A surface Ti atom (bonded to 3 O and 3 N; 0.9 Å below the surface's top heavy atom; one of 12 alike) of TiN(111), with a full layer of O in the places of the next N was studied in PBEsol ΔSCF on r2SCAN+rVV10 geometries (remark: its lab check passed, but had no case like this; an idealized termination), where its Ti 2p3/2 core-level shift with respect to the substrate line equals 0.57 eV.